{"compound": "Pb7S5Se2", "space_group": "R-3m", "system": "at 4 GPa", "method": "r2SCAN", "volume change [%]": -6.057}
{"compound": "ordered VSe1.75S0.25", "space_group": "P3m1", "system": "treated as non-magnetic", "method": "r²SCAN+D3(BJ)", "DOS near EF (about ±0.4 eV) [states/eV per atom]": 0.641, "relative energy vs. FM start [meV per V atom]": 143.6}
{"compound": "CoAu2Al2", "space_group": "I4/mmm", "system": "cell parameters taken from CoCu2Al2", "method": "PBEsol", "DOS near EF (about ±0.2 eV) [states/eV per atom]": 0.877, "spin polarization around the Fermi energy [%]": -60.33, "highest spin magnetic moment among all atomic sites [Bohr magnetons]": 1.435}
{"compound": "PtAgF6", "space_group": "R-3", "system": "at p = 4 GPa", "method": "LDA", "DOS near EF (about ±0.2 eV) [states/eV per atom]": 0.827}
{"compound": "CrSn3", "space_group": "I4/mmm", "method": "HSE06", "computed energy gap [eV]": 0.00}
{"compound": "CuFeBi", "space_group": "P4/nmm", "method": "HISS", "computed energy gap [eV]": 0.00}
{"compound": "CdSnN2", "space_group": "I41/amd", "method": "PBEsol", "elastic stiffness coefficient c33 [GPa]": 179.7, "elastic stiffness coefficient c44 [GPa]": 89.27, "Poisson's ratio (Hill)": 0.292, "aggregate compressional wave velocity VP [km/s]": 5.467, "transverse acoustic velocity vT in polycrystalline form [km/s]": 2.964, "Debye temperature from elastic wave velocities [K]": 419.9}
{"compound": "Hf3RhNi2Al3", "space_group": "P-62m", "method": "MACE-MPA-0 (machine-learned potential)", "modulus of rigidity (Hill average) [GPa]": 40.46, "isotropic Young's modulus in the Voigt–Reuss–Hill (VRH) scheme [GPa]": 111.5, "elastic stiffness coefficient c11 [GPa]": 231.6, "elastic stiffness coefficient c12 [GPa]": 98.64, "elastic stiffness coefficient c13 [GPa]": 149.9, "elastic stiffness coefficient c33 [GPa]": 149.1}
{"compound": "Mn2N", "space_group": "Pbcn", "system": "treated as non-magnetic", "method": "optPBE-vdW", "atomic volume [Å³ per atom]": 9.2}
{"compound": "Zr5Sn2C3", "space_group": "R-3m", "method": "HSE06", "DOS near EF (about ±0.2 eV) [states/eV per atom]": 0.235}
{"compound": "Y5ScSb6", "space_group": "C2/m", "method": "PET-OMat-S (machine-learned potential)", "modulus of rigidity (Hill average) [GPa]": 31.02, "isotropic Young's modulus in the Voigt–Reuss–Hill (VRH) scheme [GPa]": 79.01, "Poisson's ratio (Hill)": 0.274, "aggregate compressional wave velocity VP [km/s]": 4.149, "transverse acoustic velocity vT in polycrystalline form [km/s]": 2.316, "Debye temperature from elastic wave velocities [K]": 249.3}
{"compound": "Ta2Cr3C2N3", "space_group": "P3m1", "system": "on the lattice of Ta2Mo3C2N3", "method": "PBEsol+DMFT", "maximum long-time d-shell magnetic moment in the paramagnetic phase [Bohr magnetons]": 0.801, "max. instantaneous d moment [Bohr magnetons]": 2.145, "quasiparticle mass renormalisation": 1.539}